Calculated properties

crystal; space group; theory; remark; total magnetic moment per atom [μB/atom]
Gd2TiO5; Pnma; r2SCAN+rVV10; the magnetic order is undecided; 0.00
potassium barium tantalum oxide K2BaTa2O7; I4/mmm; DFT-r2SCAN; -; 0.00
Ag4Ga3Sb(SO4)8; C2/m; r2SCANh; -; 0.00
thallium silver magnesium chloride Tl23AgMg4Cl32; Cmmm; HSEsol; -; 0.00
lithium strontium germanide LiSr2Ge2; C2/m; DFT-r2SCAN; -; 0.00
Fe-Pt compound Fe7Pt6; R-3m; DFT-r2SCAN; -; 1.71
YGa6; P4/nbm; DFT-r2SCAN; -; 0.00
Th-Co-Tl compound Th2Co2Tl; Cmmm; r2SCAN+rVV10; -; 0.00
Li2CdGeS4; Pmn21; DFT-HSE06; -; 0.00
Mn-Pd compound MnPd7; Fm-3m; DFT-r2SCAN; -; 0.80
As2Te2Se; R-3m; r2SCAN+D4; -; 0.00
CsSb2S4; P-1; r2SCAN+rVV10; -; 0.00